DFT results

* Rh2O3(II)-type Al2O3: PBEsol computed band gap 5.50 eV [expt.: Al2O3 (hR10, R-3c): band gap 8.7 eV (ceramic, >99% purity)]
* WMoSi4 (P2), +1% biaxial strain in the (100) plane: PBE0 (remark: doubtful: the step to a band edge, which was taken from another method's bands, may not hold here) computed band gap 1.04 eV